ZrSnSe4 [P2/m]
functional: PBE+D3(BJ)
unit-cell parameter a: 5.980 Å
unit-cell edge length b: 3.770 Å
c-axis lattice parameter: 6.710 Å
density: 5.776 g/cc
average distance from each atom to its closest neighbor: 2.698 Å
conventional unit cell angle β: 92.15 degrees

trigonal Ga2AlPAs2 [P3m1], +1.2% uniaxial strain along [0001]
functional: PBE
remark: doubtful
static dielectric constant ε_0: 13.9

tetragonal LaYGa2O6 [P4/mmm], at 12 GPa
functional: PBE
unit-cell parameter a: 5.380 Å
c-axis lattice parameter: 3.795 Å
density: 7.004 g/cc
average distance from each atom to its closest neighbor: 2.055 Å
shortest Ga–neighbor distance in the first coordination shell: 1.898 Å
longest Ga bond length in the first coordination shell: 1.902 Å

orthorhombic ordered Mg0.25Zn0.75O [Pmm2]
functional: PBEsol
volume: 11.8 Å³ per atom